DFT results

Within r²SCAN, the NdRh3Si2 (101) surface (space group Imma) (terminated by a half-occupied layer of Rh over 2 Si) is found to have a specific surface energy of 1.82 J m-2.
Within r²SCAN, the (110) surface of zircon-type LuVO4 (space group I41/amd) (ending in 2 O over LuV) is found to have a specific surface energy of 0.96 J m-2.
Within r²SCAN, the Ca4Ta2O9 (10-3) surface (space group P21/c) (terminated by Ca2Ta2O5 over O) is found to have a specific surface energy of 1.12 J m-2.
the 6H-ZnSe (21-30) surface (terminated by a half-occupied layer of ZnSe over ZnSe) was studied in r²SCAN, where its specific surface energy equals 0.47 J m-2. Experiment gives ZnSe (F-43m) a surface energy of 0.6 J/m² ((110) face, fracture energy, fracture experiments).